amorphous InGaZnO$_4$ with a low mass density of 5.53 g cm⁻³, O atom (bonded to 1 Ga and 2 Zn at 1.80 to 1.98 Å), defect-free, melt-quenched sample 7
functional: r²SCAN with semicore states
remark: such values missed their lab check; a learned potential made the glass
¹⁷O quadrupolar coupling constant C_Q: 4.01 MHz

gaseous [V(CF3)4]2
functional: PBE0-D3(BJ)
remark: a ground state's spin is unsure
shortest V-C distance, centre to ligand: 2.011 Å
r$_{max}$(V–C), central atom to ligand: 2.820 Å
IAO atomic charge at the V center: 1.14 e
net atomic charge of the central vanadium atom by Bader partitioning: 1.78 e
through-space distance between the two central atoms: 4.026 Å

alpha-Si$_3$N$_4$ [P31c], interstitial gold (Au$_{\mathrm{i}}$)
functional: hybrid DFT (HSE06)
Au–N nearest-neighbour bond length for charge +1: 2.23 Å
Au–N nearest-neighbour bond length for charge 0: 2.40 Å
Au–N nearest-neighbour bond length for charge -1: 2.64 Å
Au–Si nearest-neighbour bond length for charge -3: 2.48 Å
Au–Si nearest-neighbour bond length for charge -5: 2.56 Å

aqueous-phase [Ga(NH$_2$OH)$_2$(H$_2$O)$_4$]3+, octahedral, singlet, ligand bound by 2 O on N, protonated at amine N ×2; ligand, in any protonation state: hydroxylamine
functional: ωB97M-V/SMD//B3LYP-D4 with 12 explicit outer waters
net IAO charge on the outer-sphere waters: 0.75 e

rutile GeO$_2$, germanium-site aluminum (Al$_{\mathrm{Ge}}$)
functional: DD-RSH-CAM
remark: a lower state may be missing; a further charge may be stable; this method missed its lab check
q$_{max}$ (stable charge states): 1 e
lowest value of q among the stable charge states: -1 e

gaseous PdO2, name: palladium dioxide
functional: B2GP-PLYP-D3(BJ)//ωB97X-D3(BJ)
remark: the singlet is spin-contaminated, so the true gap may differ much; a ground state's spin is unsure
singlet–triplet electronic energy gap (E$_S$ − E$_T$): 0.09 eV

polar orthorhombic (Pca21) Hf0.5Zr0.5O2 with Y on 3.12% of the cation sites, Gd on 3.12% of the cation sites and compensating vacancies on 1.56% of the O sites, stress-free, one quasi-random Hf15Zr15YGdO63 cell, uniform polarization reversal through the tetragonal structure
functional: DFT (LDA)
remark: not checked against measurements
polarization switching barrier: 41.1 meV per formula unit
total energy change on polarization reversal with the dopant configuration frozen: 17.5 meV per formula unit
ferroelectric polarization P$_s$ along c, half of the total reversal 2P_s: 51.1 μC/cm²

Ta$_2$C [P$\bar{3}$m1], ruthenium impurity atoms dissolved, rich limits from the elemental reference phases or the onset of spontaneous vacancy formation, neglecting secondary compound phases
functional: PBEsol on r²SCAN geometries
remark: not checked against measurements; a lower, disordered structure isn't counted; this route is in doubt
equilibrium E$_a$ for interstitial diffusion from the ground-state site, Ta-rich: 7.19 eV
equilibrium E$_a$ for interstitial diffusion from the ground-state site, C-rich: 8.19 eV